compound	system	theory	remark	net spin moment (charge state +2) [μB]
N on C's site with added H near the interface of SiO2 on the polar faces of 4H-SiC	3.9 Å into the 4H-SiC from interface 1, the Si face, (0001), of 4H-SiC against SiO2	DFT-HSE06	one site in one model; the passivant doesn't stay bonded at the defect; its depth differs with its charge	0.00